Relaxed structures from a DFT study of rock-salt MgO with 2 Al for Mg and 2 N for O in 16 formula units; lowest arrangement found, stress-free

They can include metastable forms, forms that only their symmetry keeps from distorting, and reference structures, such as a clean host or a free molecule. Many lattices were held, and may come from another functional. Learned potentials proposed many of the starting structures, and made any amorphous part.

A crystal, started in the rock salt structure (AlMg7NO7), loosely relaxed in PBEsol with the lattice free:
{"group": "Cm", "cell": {"a": 11.86, "b": 8.406, "c": 8.392, "beta": 134.85}, "sites": [["Al", "2a", 0.0089, 0.5, 0.0113], ["Al", "2a", 0.2639, 0.5, 0.0273], ["Mg", "2a", 0.0009, 0, 0.0081], ["Mg", "2a", 0.0019, 0.5, 0.5078], ["Mg", "2a", 0.243, 0, 0.4975], ["Mg", "2a", 0.2517, 0.5, 0.4993], ["Mg", "2a", 0.2518, 0, 0.0053], ["Mg", "2a", 0.4934, 0.5, 0.4946], ["Mg", "4b", 0.001, 0.2507, 0.7545], ["Mg", "4b", 0.0021, 0.2468, 0.2566], ["Mg", "4b", 0.2511, 0.2502, 0.7551], ["Mg", "4b", 0.2517, 0.2519, 0.2563], ["N", "2a", 0.238, 0.5, 0.2325], ["N", "2a", 0.4923, 0.5, 0.2449], ["O", "2a", 0.0037, 0, 0.7599], ["O", "2a", 0.0081, 0.5, 0.77], ["O", "2a", 0.2487, 0.5, 0.7634], ["O", "2a", 0.2534, 0, 0.2545], ["O", "2a", 0.2707, 0, 0.7762], ["O", "2a", 0.4998, 0, 0.244], ["O", "4b", 0.0033, 0.2547, 0.5098], ["O", "4b", 0.2486, 0.2555, 0.0003], ["O", "4b", 0.2535, 0.2508, 0.5099], ["O", "4b", 0.4986, 0.2369, 0.0003]]}

A crystal, started in the rock salt structure (AlMg7NO7), relaxed in PBEsol with the lattice free:
{"group": "Fmmm", "cell": {"a": 8.397, "b": 11.855, "c": 11.892}, "sites": [["Al", "8h", 0, 0.1158, 0], ["Mg", "8h", 0, 0.1257, 0.5], ["Mg", "16j", 0.25, 0.25, 0.125], ["Mg", "16m", 0, 0.1219, 0.2463], ["Mg", "16n", 0.2482, 0, 0.1257], ["N", "8i", 0, 0, 0.1167], ["O", "8i", 0, 0, 0.3771], ["O", "16k", 0.25, 0.1274, 0.25], ["O", "16m", 0, 0.2454, 0.1183], ["O", "16o", 0.2442, 0.1271, 0]]}

A crystal, started in the rock salt structure (AlMg7NO7), relaxed in r2SCAN+rVV10 with the lattice free:
{"group": "Fmmm", "cell": {"a": 8.351, "b": 11.79, "c": 11.826}, "sites": [["Al", "8h", 0, 0.1158, 0], ["Mg", "8h", 0, 0.1256, 0.5], ["Mg", "16j", 0.25, 0.25, 0.1251], ["Mg", "16m", 0, 0.1221, 0.2465], ["Mg", "16n", 0.2484, 0, 0.1258], ["N", "8i", 0, 0, 0.1168], ["O", "8i", 0, 0, 0.3771], ["O", "16k", 0.25, 0.1274, 0.25], ["O", "16m", 0, 0.2456, 0.1185], ["O", "16o", 0.2443, 0.1272, 0]]}

A crystal, started in the rock salt structure (AlMg7NO7), relaxed in LDA with the lattice free:
{"group": "Fmmm", "cell": {"a": 8.305, "b": 11.725, "c": 11.76}, "sites": [["Al", "8h", 0, 0.1162, 0], ["Mg", "8h", 0, 0.1255, 0.5], ["Mg", "16j", 0.25, 0.25, 0.1251], ["Mg", "16m", 0, 0.1221, 0.2467], ["Mg", "16n", 0.2485, 0, 0.1258], ["N", "8i", 0, 0, 0.1171], ["O", "8i", 0, 0, 0.3771], ["O", "16k", 0.25, 0.1275, 0.25], ["O", "16m", 0, 0.2457, 0.1185], ["O", "16o", 0.2446, 0.1272, 0]]}
